Calculated properties

## HfMgZn₆ (space group Amm2, orthorhombic)
DFT (r2SCAN) results
elastic stiffness C44: 22.5 GPa
elastic stiffness C55: 55.1 GPa
elastic stiffness C66: 63.2 GPa

## CaCuP₂Pd (space group I4̄m2, tetragonal)
DFT (r2SCAN) results
elastic stiffness C11: 185 GPa
elastic stiffness C12: 54.8 GPa
elastic stiffness C13: 83.0 GPa
elastic stiffness C33: 197 GPa
elastic stiffness C44: 66.6 GPa
elastic stiffness C66: 32.8 GPa

## Ca₂Ga₂Zn (space group C2/m, monoclinic)
DFT (r2SCAN) results
elastic stiffness C46: 4.0 GPa

## kappa-AlCCo₃
DFT (r2SCAN) results
elastic stiffness C11: 440 GPa
elastic stiffness C12: 115 GPa
elastic stiffness C44: 101 GPa

## C₁₄H₉BrOS (space group P2₁, monoclinic)
r2SCAN+rVV10 results
elastic stiffness C11: 21.3 GPa
elastic stiffness C12: 10.5 GPa
elastic stiffness C13: 6.0 GPa
elastic stiffness C22: 16.5 GPa
elastic stiffness C23: 10.4 GPa
elastic stiffness C33: 24.9 GPa

## Dy₃Os (space group Pnma, orthorhombic)
DFT (r2SCAN) results
elastic stiffness C11: 109 GPa
elastic stiffness C12: 53.2 GPa
elastic stiffness C13: 57.8 GPa
elastic stiffness C22: 106 GPa
elastic stiffness C23: 42.9 GPa
elastic stiffness C33: 100 GPa

## EuVO4 (space group I41/a)
DFT (r2SCAN) results
elastic stiffness C16: -22.9 GPa

## CeNa₂Sb₂Se₆ (space group C2/m, monoclinic)
r2SCAN+rVV10 results
elastic stiffness C11: 75.5 GPa
elastic stiffness C12: 24.0 GPa
elastic stiffness C13: 16.7 GPa
elastic stiffness C22: 78.7 GPa
elastic stiffness C23: 18.6 GPa
elastic stiffness C33: 36.1 GPa

## B33 titanium nickelide (space group Cmcm, orthorhombic)
DFT (r2SCAN) results
elastic stiffness C11: 222 GPa
elastic stiffness C12: 99.7 GPa
elastic stiffness C13: 142 GPa
elastic stiffness C22: 275 GPa
elastic stiffness C23: 143 GPa
elastic stiffness C33: 262 GPa

## RhSeY₂ (space group Cmcm, orthorhombic)
DFT (r2SCAN) results
elastic stiffness C11: 126 GPa
elastic stiffness C12: 47.0 GPa
elastic stiffness C13: 80.8 GPa
elastic stiffness C22: 149 GPa
elastic stiffness C23: 61.7 GPa
elastic stiffness C33: 119 GPa

## BeS₄Zn₃ (space group R3m, rhombohedral)
DFT (r2SCAN) results
elastic stiffness C11: 139 GPa
elastic stiffness C12: 54.9 GPa
elastic stiffness C13: 46.6 GPa
elastic stiffness C33: 165 GPa
elastic stiffness C44: 35.1 GPa
elastic stiffness C14: 12.8 GPa

## LaYAl6 (space group P-6m2)
DFT (r2SCAN) results
elastic stiffness C11: 101 GPa
elastic stiffness C12: 49.3 GPa
elastic stiffness C13: 42.4 GPa
elastic stiffness C33: 158 GPa
elastic stiffness C44: 69.9 GPa

## C10H18N2O8Zn (space group P21/c)
r2SCAN+rVV10 results
elastic stiffness C46: 0.3 GPa

## Bi₂Mg₆Sn (space group Immm, orthorhombic)
r2SCAN+rVV10 results
remark: elastically unstable
elastic stiffness C44: -4.6 GPa
elastic stiffness C55: -2.4 GPa
elastic stiffness C66: -2.8 GPa

## AlCuHg₂Te₄ (space group Pmn2₁, orthorhombic)
r2SCAN+rVV10 results
elastic stiffness C44: 15.3 GPa
elastic stiffness C55: 15.1 GPa
elastic stiffness C66: 16.6 GPa

## C6H14ClNO6 (space group P21)
r2SCAN+rVV10 results
elastic stiffness C11: 20.0 GPa
elastic stiffness C12: 12.2 GPa
elastic stiffness C13: 8.8 GPa
elastic stiffness C22: 29.0 GPa
elastic stiffness C23: 7.6 GPa
elastic stiffness C33: 25.4 GPa

## Co₄Ge₆La (space group I4̄2m, tetragonal)
DFT (r2SCAN) results
elastic stiffness C11: 256 GPa
elastic stiffness C12: 61.7 GPa
elastic stiffness C13: 77.9 GPa
elastic stiffness C33: 286 GPa
elastic stiffness C44: 78.8 GPa
elastic stiffness C66: 23.4 GPa

## MgMn₅O₂₄P₆Ti (space group P1, triclinic)
r2SCAN+U results
elastic stiffness C44: 49.6 GPa
elastic stiffness C55: 33.3 GPa
elastic stiffness C66: 41.4 GPa
elastic stiffness C14: 2.0 GPa
elastic stiffness C15: -2.7 GPa
elastic stiffness C16: 12.5 GPa

## La2YScSe6 (space group P21/c)
r2SCAN+rVV10 results
elastic stiffness C46: 1.2 GPa

## Hf2Pt9Ga (space group P4/mmm)
DFT (r2SCAN) results
elastic stiffness C11: 337 GPa
elastic stiffness C12: 199 GPa
elastic stiffness C13: 197 GPa
elastic stiffness C33: 333 GPa
elastic stiffness C44: 116 GPa
elastic stiffness C66: 122 GPa

## Cs5RbI6 (space group C2/m)
r2SCAN+rVV10 results
elastic stiffness C46: 5.7 GPa

## Au₂PtSn₈ (space group C2/m, monoclinic)
DFT (r2SCAN) results
elastic stiffness C46: 4.2 GPa

## Ni₃Ti₂Zr₃ (space group P6₃/mcm, hexagonal)
DFT (r2SCAN) results
elastic stiffness C11: 212 GPa
elastic stiffness C12: 102 GPa
elastic stiffness C13: 96.7 GPa
elastic stiffness C33: 202 GPa
elastic stiffness C44: 31.4 GPa

## C₂₄H₁₈BrCo₂KO₈ (space group P1̄, triclinic)
r2SCAN+rVV10 results
elastic stiffness C45: -0.2 GPa
elastic stiffness C46: -1.4 GPa
elastic stiffness C56: 5.5 GPa

## Au₅Si (space group P1, triclinic)
DFT (r2SCAN) results
elastic stiffness C24: -7.5 GPa
elastic stiffness C25: 0.6 GPa
elastic stiffness C26: 6.9 GPa
elastic stiffness C34: -11.8 GPa
elastic stiffness C35: 6.2 GPa
elastic stiffness C36: 5.5 GPa

## GdFe2Si2 (space group I4/mmm)
DFT (r2SCAN) results
elastic stiffness C11: 193 GPa
elastic stiffness C12: 101 GPa
elastic stiffness C13: 78.7 GPa
elastic stiffness C33: 234 GPa
elastic stiffness C44: 82.4 GPa
elastic stiffness C66: 101 GPa

## Sc₂Te (space group Immm, orthorhombic)
DFT (r2SCAN) results
elastic stiffness C44: 8.4 GPa
elastic stiffness C55: 62.7 GPa
elastic stiffness C66: 31.4 GPa

## BaMg₂Zn₂ (space group C2/m, monoclinic)
DFT (r2SCAN) results
elastic stiffness C11: 34.9 GPa
elastic stiffness C12: 23.0 GPa
elastic stiffness C13: 15.6 GPa
elastic stiffness C22: 39.8 GPa
elastic stiffness C23: 22.2 GPa
elastic stiffness C33: 66.6 GPa

## Co₅KS₈ (space group C2/m, monoclinic)
DFT (r2SCAN) results
elastic stiffness C46: 11.9 GPa

## CuEr₂O₁₄S₂Te₂ (space group P1̄, triclinic)
DFT (r2SCAN) results
elastic stiffness C45: 6.2 GPa
elastic stiffness C46: -3.4 GPa
elastic stiffness C56: 2.0 GPa

## C₈H₉BrOS (space group P1̄, triclinic)
r2SCAN+rVV10 results
elastic stiffness C44: 9.7 GPa
elastic stiffness C55: 8.0 GPa
elastic stiffness C66: 5.0 GPa
elastic stiffness C14: -0.9 GPa
elastic stiffness C15: -0.2 GPa
elastic stiffness C16: -0.4 GPa

## BiLaSe₃ (space group P2₁/m, monoclinic)
r2SCAN+rVV10 results
elastic stiffness C44: 20.9 GPa
elastic stiffness C55: 13.0 GPa
elastic stiffness C66: 39.4 GPa
elastic stiffness C15: -6.3 GPa
elastic stiffness C25: -1.8 GPa
elastic stiffness C35: -8.3 GPa